Simulation summary

compound, symmetry, method, result
PdZn3Al12, P4/mmm, r2SCAN, mean Bader basin volume (Pd) 24.0 Å³; mean Bader basin volume (Zn) 17.3 Å³; mean Bader basin volume (Al) 14.4 Å³
Y2Sc2Ga2O, I4/mmm, r2SCAN, mean Bader basin volume (Y) 17.9 Å³; mean Bader basin volume (Sc) 11.4 Å³; mean Bader basin volume (Ga) 35.6 Å³; mean Bader basin volume (O) 12.2 Å³
SrCuSn6, P4/mmm, r2SCAN, mean Bader basin volume (Sr) 23.2 Å³; mean Bader basin volume (Cu) 16.2 Å³; mean Bader basin volume (Sn) 31.2 Å³
ordered Hf0.5Zr0.5Sb0.5P0.5, P6_3mc, r2SCAN, mean Bader basin volume (Hf) 14.4 Å³; mean Bader basin volume (Zr) 14.7 Å³; mean Bader basin volume (Sb) 31.0 Å³; mean Bader basin volume (P) 23.6 Å³
Fr3PtH5, P4/mbm, r2SCAN+rVV10, mean Bader basin volume (Fr) 41.3 Å³; mean Bader basin volume (Pt) 30.6 Å³; mean Bader basin volume (H) 11.0 Å³
C24H32Lu2O22, P-1, r2SCAN+rVV10, mean Bader basin volume (Lu) 11.4 Å³; mean Bader basin volume (H) 3.3 Å³; mean Bader basin volume (C) 9.6 Å³; mean Bader basin volume (O) 16.3 Å³
MgPd14Ag, Amm2, r2SCAN, mean Bader basin volume (Mg) 5.4 Å³; mean Bader basin volume (Pd) 15.8 Å³; mean Bader basin volume (Ag) 16.0 Å³
CrBe12, I4/mmm, r2SCAN, mean Bader basin volume (Cr) 12.1 Å³; mean Bader basin volume (Be) 3.9 Å³
Yb2RhIrO6, C2/m, r2SCAN, mean Bader basin volume (Yb) 11.6 Å³; mean Bader basin volume (Rh) 11.8 Å³; mean Bader basin volume (Ir) 12.7 Å³; mean Bader basin volume (O) 10.5 Å³
ScFeB2, Pnma, r2SCAN, mean Bader basin volume (Sc) 9.7 Å³; mean Bader basin volume (Fe) 11.9 Å³; mean Bader basin volume (B) 9.6 Å³
LiGa4VO8, C2/m, r2SCAN+U, mean Bader basin volume (Li) 2.7 Å³; mean Bader basin volume (Ga) 7.8 Å³; mean Bader basin volume (V) 7.7 Å³; mean Bader basin volume (O) 12.2 Å³
inverse spinel magnesium gallium oxide, Imma, r2SCAN, mean Bader basin volume (Mg) 4.3 Å³; mean Bader basin volume (Ga) 7.8 Å³; mean Bader basin volume (O) 12.7 Å³